Calculated properties

Compound & Case & Method & Remark & +1/0 CTL relative to the GaN VBM [eV] \\
\hline
N vacancy with added H near the interface of SiO2 on the polar faces of GaN & 3.9 Å from the SiO2/Ga-face GaN(0001) interface (interface 1), on the GaN side & HISS & one site in one model; a metastable level in HSE06; the same calculation in HSE06 missed its lab check & 2.33 \\